First-principles data

We ran r2SCAN+rVV10 on monoclinic HgC2NH8Br3 (P21/m, #11) and found that its electron effective mass for density of states calculations is 1.0 m_e, its Nc at 300 K is 2.5e+19 cm^-3, its energy separation to the next conduction band is 0.15 eV, its effective hole mass is 13 m_e, its DOS effective mass m*_DOS (holes) is 15 m_e and its effective valence band density of states (300 K) is 1.4e+21 cm^-3.
We ran r2SCAN on Ti6FeRh (I4/mmm) and found that its logarithmic volume derivative of the magnetic moment is 6.18 and its hydrostatic bulk modulus is 127 GPa.
When tetragonal CaMnIrP2 (I-4m2, #119) is calculated with r2SCAN, the net magnetization is 0.0 μB/atom.
When orthorhombic ThPd (Pnma, #62) is calculated with r2SCAN, the plasma frequency ωp is 3.48 eV, the root mean square (RMS) electron velocity on the Fermi surface is 3.67 ×10⁵ m/s, the product of resistivity and mean free path is 16.2 ×10⁻¹⁶ Ω m², the minimum plasma frequency is 3.13 eV, the Drude plasma energy (maximum over directions) is 3.86 eV and the resistivity–mean free path product along the best axis is 13.4 ×10⁻¹⁶ Ω m².
We ran r2SCAN on hexagonal Ti5FeSb3 (P63/mcm, #193) (remark: metallic, and in good metals electrons carry most of the heat) and found that its bulk-to-shear modulus ratio is 2.14, its longitudinal sound velocity is 5.33 km s⁻¹, its transverse acoustic velocity is 2.86 km s⁻¹, its mean sound speed is 3.20 km s⁻¹, its Debye temperature is 366 K and its amorphous limit of the lattice thermal conductivity is 0.91 W m⁻¹ K⁻¹.
When CsRb3Zn2Pb2 (Pm) is calculated with r2SCAN, the distance between the nearest zinc and lead atoms is 2.65 angstrom, the distance between the nearest rubidium and zinc atoms is 3.82 angstrom and the distance between the nearest cesium and zinc atoms is 3.88 angstrom.
When the 193Ir Mössbauer spectrum of ScIr4Al3 (P4/mmm) is calculated with r2SCAN, the δ(Ir) relative to metallic Ir is -0.28 mm/s.
We ran r2SCAN on hexagonal Mg3Ag (P63/mmc, #194) and found that its position of the reflectivity dip is 560 nm and its R_min at the reflectivity dip is 76 %.
When orthorhombic Y2PtAu (Amm2, #38) is calculated with r2SCAN, the number of electrons in occupied 4d states per Y atom is 2.0, the centre of gravity of the occupied Y 4d states with respect to the Fermi energy is -2.54 eV, the number of electrons in occupied 5d states per Pt atom is 9.0, the centre of gravity of the occupied Pt 5d states with respect to the Fermi energy is -3.26 eV, the number of electrons in occupied 5d states per Au atom is 9.5 and the centre of gravity of the occupied Au 5d states with respect to the Fermi energy is -5.40 eV.
When Zn5Ga7 (C2/m) is calculated with r2SCAN, the spectral width of the indefinite-permittivity range is 0.00 eV and the mean interband ε″ (800–2500 nm) is 104.
When monoclinic K3BiNi2O6 (C2/m, #12) is calculated with HSE06, the magnitude of the largest Ni magnetic moment within atomic spheres is 1.73 Bohr magnetons.
We ran r2SCAN+rVV10 on NiCrTe4 (C2/m) and found that its magnitude of e²qQ/h at the Cr site is 4.53 MHz and its position of the highest-frequency peak in the chromium NQR spectrum is 2.29 MHz.
When Tb3CrSe6 (Pnnm) is calculated with r2SCAN, the average Bader charge of Tb is 1.87 e, the average Bader charge of Cr is 1.28 e and the average Bader charge of Se is -1.15 e.
When monoclinic RbK2ZrF7 (Cm, #8) is calculated with r2SCAN, the number of electrons in occupied 2p states per F atom is 5.7 and the occupied F 2p band center relative to the valence band maximum is -1.15 eV.
We ran r2SCAN+U on monoclinic Ba8FeNb6O24 (C2/m, #12) and found that its E_form is -3.2 eV atom⁻¹.
When triclinic PdAu2F6 (P-1, #2) is calculated with r2SCAN+rVV10, the average Bader volume of Pd is 16.3 Å3, the average Bader volume of Au is 18.2 Å3 and the average Bader volume of F is 12.2 Å3.
We ran r2SCAN+rVV10 on TlGdS2 (P63/mmc) and found that its electron eff. mass (ab plane) is 0.58 m_e and its electron effective mass me* along the c direction is 0.73 m_e.
We ran r2SCAN on tetragonal La2Ir4Sn3Ge (P-4m2, #115) and found that its worst-axis resistivity scaling figure of merit ρ0 × λ is 56.8 ×10⁻¹⁶ Ω m².
We ran r2SCAN+U shifted to the HSE06 gap on monoclinic Tl2NiCo3F12 (C2/m, #12) and found that its nb(589 nm) is 1.74, its refractive index at 589 nm for light polarized at 17° to a is 1.75 and its refractive index at 589 nm at 52° to the c axis is 1.90.
We ran r2SCAN on tetragonal CuZn6Ga (P4/mmm, #123) (remark: elastically unstable) and found that its ρ is 7.71 g/cm3.
We ran r2SCAN on trigonal Ca2Au2SbP (P3m1, #156) and found that its distance between the nearest gold and phosphorus atoms is 2.59 angstrom, its distance between the nearest gold and antimony atoms is 2.61 angstrom, its distance between the nearest calcium and gold atoms is 3.17 angstrom and its distance between the nearest calcium and phosphorus atoms is 3.18 angstrom.
We ran r2SCAN on orthorhombic Nb6VAu (Cmmm, #65) and found that its bulk modulus K is 177 GPa.
When monoclinic Rb2Pd3P2 (C2, #5) is calculated with r2SCAN+rVV10, the spectral width of the indefinite-permittivity range is 0.41 eV and the mean interband ε″ (800–2500 nm) is 12.
When orthorhombic Ca2Pd4Al3 (Cmce, #64) is calculated with r2SCAN, the imaginary part of the dielectric constant due to interband transitions at 0.5 eV is 113, the imaginary part of the dielectric constant due to interband transitions at 0.75 eV is 68, the imaginary part of the dielectric constant due to interband transitions at 1 eV is 36, the imaginary part of the dielectric constant due to interband transitions at 1.25 eV is 26, the imaginary part of the dielectric constant due to interband transitions at 1.5 eV is 19 and the imaginary part of the dielectric constant due to interband transitions at 2 eV is 12.
When orthorhombic Sr3IrCu (Pmmn, #59) is calculated with r2SCAN, the average Bader charge of Sr is 1.18 e, the average Bader charge of Ir is -2.28 e and the average Bader charge of Cu is -1.26 e.
We ran r2SCAN+U+rVV10 on triclinic RbNa2MnI6 (P1, #1) and found that its Mn-projected spin moment magnitude from a calculation with spin-orbit coupling is 4.31 Bohr magnetons and its net μ_spin (SOC) is 4.08 μB per formula unit.
When monoclinic Ni2ZnP2 (C2/m, #12) is calculated with r2SCAN, the C_abs/V of a small sphere in water (400–700 nm) is 14 μm²/μm³ and the C_abs/V of a small sphere in water (700–1350 nm) is 6.9 μm²/μm³.
We ran r2SCAN shifted to the HSE06 gap on tetragonal LiSiBS4 (I-4, #82) and found that its n⊥c (λ = 589 nm) is 2.33 and its nc(589 nm) is 2.31.
We ran r2SCAN on Ti4NiInN2 (P-6m2) and found that its number of electrons in occupied 5p states per In atom is 2.3, its centre of gravity of the occupied In 5p states with respect to the Fermi energy is -3.33 eV, its number of electrons in occupied 2p states per N atom is 4.1 and its centre of gravity of the occupied N 2p states with respect to the Fermi energy is -5.49 eV.
We ran r2SCAN+rVV10 on orthorhombic Hg2In2ClF (Pmc21, #26) and found that its imaginary part of the dielectric constant due to interband transitions at 3 eV is 13 and its imaginary part of the dielectric constant due to interband transitions at 5 eV is 4.5.
When Cu2PdGa (P4/mmm) is calculated with r2SCAN, the plasma frequency ωp is 7.16 eV, the root mean square (RMS) electron velocity on the Fermi surface is 7.75 ×10⁵ m/s, the product of resistivity and mean free path is 8.07 ×10⁻¹⁶ Ω m², the minimum plasma frequency is 6.34 eV, the Drude plasma energy (maximum over directions) is 7.54 eV and the resistivity–mean free path product along the best axis is 7.94 ×10⁻¹⁶ Ω m².
We ran r2SCAN on CaCePt4 (F-43m) and found that its imaginary part of the dielectric constant due to interband transitions at 0.5 eV is 35, its imaginary part of the dielectric constant due to interband transitions at 0.75 eV is 57, its imaginary part of the dielectric constant due to interband transitions at 1 eV is 45, its imaginary part of the dielectric constant due to interband transitions at 1.25 eV is 29, its imaginary part of the dielectric constant due to interband transitions at 1.5 eV is 30 and its imaginary part of the dielectric constant due to interband transitions at 2 eV is 20.